First-principles data

MS2 run on 3R-cuprous chromite (remark: in its own antiferromagnetic order) finished: net spin moment = 0.00 μB/atom